{"formula": "Na₄MgSiGeSe₆", "sg": "P1", "xc": "hybrid DFT (HSE06)", "mixing energy relative to Na₄MgSi₂Se₆ and Na₄MgGe₂Se₆ in the C2 structure [meV per atom]": -1.314}